DFT results

According to LDA, BaLiBi intermetallic (#194) (remark: doubtful) has an electron band mass of 0.07 m0.
According to LDA, silver sodium chloride (AgNa2Cl3) (#164) has a directionally averaged hole effective mass (harmonic mean) of 1.492 m0, a VRH shear modulus G of 15.26 GPa, a polycrystalline Young's modulus (Hill) of 40.70 GPa, a single-crystal elastic constant C11 of 61.90 GPa and a single-crystal elastic constant C12 of 28.36 GPa.
At the GGA-PBEsol level, Ti3Co2Cu2 intermetallic (#139) (remark: doubtful) shows a net magnetization of 0.10 Bohr magnetons per atom.
At the GGA-PBEsol level, MgPbHg2Te4 (I-42m) shows a theoretical density of 6.396 g/cm^3, a mean distance to the closest neighbouring atom of 2.843 angstrom, an a-axis length of 6.682 angstrom, a unit-cell parameter c of 13.29 angstrom and a mean bond length between the Pb site and its 4 nearest neighbours of 3.099 angstrom.
At the r²SCAN level, FeCu2Al4 intermetallic (#166) (R-3m atomic arrangement with 100% mixed pairs) shows an a-axis length of 4.080 angstrom, a unit-cell parameter c of 19.73 angstrom, a theoretical density of 5.094 g/cm^3 and a mean distance to the closest neighbouring atom of 2.444 angstrom.
According to HSE, TaNb2SiC4 (P3m1) (P3m1 order with 40% unlike pairs) has a calculated band-gap energy of 0.00 eV.
According to PET-MAD-S 1.6 (machine-learned potential), magnesium zinc selenide (Mg3Zn4Se7) (#160) (remark: without LO-TO splitting) has a highest-frequency Γ mode without LO–TO splitting of 340 cm-1.
According to GGA-PBEsol, Ta3Nb4Fe intermetallic (#123) (moments aligned ferromagnetically) has a mean atomic volume of 16.6 Å³ per atom.
According to SevenNet-l3i5 (machine-learned potential), SnBa2Se2S2 (#11) has a minimum optical phonon frequency ω_min at the Γ point (imaginary modes negative) of -48.10 cm-1.
According to GGA-PBEsol, silver manganese vanadium sulfide (Ag3Mn3VS8) (#166) (ε_biax = +1.5% in the (0001) plane) has a net magnetization of 0.81 Bohr magnetons per atom.
According to PET-MAD-S 1.6 (machine-learned potential), Sn2GeSeTe2 (P3m1) has a single-crystal elastic constant C44 of 27.11 GPa, a Voigt-Reuss-Hill Poisson ratio ν_VRH of 0.230, a speed of sound (longitudinal, polycrystalline) of 2.961 km/s, a polycrystalline transverse sound velocity of 1.753 km/s and a Debye temperature from elastic constants of 186.6 K.
According to LDA, NbSn2S6 (P-31m) has a calculated band-gap energy of 0.00 eV.
At the GGA-PBEsol level, TaW3Cu2 intermetallic (#65) (+3% uniaxial deformation along [010]) shows an electronic DOS in a window of about ±0.2 eV centered on the Fermi energy of 0.694 states/eV per atom, a strain energy E_s of 10.61 meV/atom and a σ_uniaxial (tensile > 0) of 7.879 GPa.
At the LMBJ level, CuAs2O6 (#2) (uniaxial [010] strain of -2.4%, laterally clamped) shows a largest local magnetic moment (spin contribution) of 0.807 μB.
According to LDA, K2NiF4-type Ca2GeO4 (I4/mmm) (-0.75% biaxial strain in the (100) plane) has an electron band mass of 0.44 m0.
According to PBEsol+DMFT, FeIr3 intermetallic (#221) (+0.8% uniaxial deformation along [001]) has a calculated band-gap energy of 0.00 eV.